First-principles data

formula; system; theory; remark; O 1s binding energy shift in the initial-state approximation, relative to the O mean in the pristine film [eV]; O 1s BE shift (initial state only, same atom, defective minus pristine) [eV]
amorphous In-Ga-Zn-O (In:Ga:Zn = 4:2:3); "O atom (bonded to 2 In and 1 Ga; 2.73 Å from the defect) at interstitial H (charge -1; as H on metal; nearest metals In at 1.8 Å, In at 2.0 Å, Ga at 2.8 Å, Zn at 3.3 Å and Zn at 3.4 Å)"; r²SCAN; "not checked against measurements; a learned potential made the glass; usually not the lowest form at this charge; includes a lasting rearrangement of the glass; without the cell's charged background, about 0.2 eV higher per unit of positive charge; with the core hole its sign may differ"; 0.27; 0.22
amorphous ternary oxide containing indium and gallium in a mole ratio of 1 to 2; "O atom (neighbours Ga at 1.90 Å (which has 4 O), Ga at 2.06 Å (5 O), Ga at 2.09 Å (5 O), In at 2.32 Å (6 O); 2.08 Å from the defect) at an O vacancy holding one H (charge +1; as H on metal; the missing O was bonded to 1 In and 3 Ga; nearest metals Ga at 2.1 Å, Ga at 2.1 Å, In at 2.2 Å, Ga at 2.4 Å and Ga at 3.2 Å)"; r²SCAN; "not checked against measurements; a learned potential made the glass; without the cell's charged background, about 0.2 eV higher per unit of positive charge; with the core hole its sign may differ"; 1.07; 0.67